{"compound": "amorphous SiO2 with 4.1 OH per nm²", "system": "reaction [C4H9O3P]H* + Hf(OtBu)4 → [C4H9O3P]Hf(OtBu)3* + tBuOH (Hf(OtBu)4 = tetrakis(tert-butoxo)hafnium) at a full inhibitor layer of butylphosphonic acid (bound by BuPO3H2 + OH* → PC4H10O3* + H2O; 3.4 per nm²), less one molecule per cell,, 1.45 nm² cell, gas at 10 Pa", "method": "transition-state theory on HSE06-D3(BJ)//r²SCAN+rVV10", "remark": "not checked against measurements; an upper limit; one patch of a glass that a learned potential made; the slab has a lower form; with estimated vibrations", "log10 of the fraction of impinging molecules that react at 250 °C": 0.0}
{"compound": "AsGa", "space_group": "F-43m", "system": "cleavage along a (110) plane decorated with H interstitials, hydrogen sheet of 8.8 atoms per nm², i.e. 2 per primitive 1×1 cell, uncharged cell, split between atomic planes separated by 2.00 Å, each half ending in gallium and arsenic", "method": "r²SCAN+rVV10 on r²SCAN geometries", "remark": "not checked against measurements; the guests' form in the crystal is probably only metastable", "segregation energy per H atom from the bulk to the relaxed fracture surface (negative for an embrittler) [eV]": -0.65, "relative change in relaxed cleavage energy compared with the pristine crystal [%]": -53.6, "relaxed cleavage energy (sum over both faces) [J m⁻²]": 0.791}
{"compound": "Σ75 (7-51)[11-2] symmetric tilt grain boundary in rock-salt TiC", "method": "PBEsol", "remark": "not checked against measurements", "interfacial work of separation [J m⁻²]": 4.09}
{"compound": "polar orthorhombic (Pca21) HfO2 with Al on 6.25% of the cation sites and compensating vacancies on 1.56% of the O sites", "system": "(001) film at -1% biaxial strain, one quasi-random Hf30Al2O63 cell, single domain, axis 1 the long one and 3 along the polarization as counted from fluorite", "method": "r2SCAN", "remark": "not checked against measurements", "elastic stiffness constant C44 [GPa]": 74, "elastic stiffness constant C55 [GPa]": 65, "elastic stiffness constant C66 [GPa]": 111}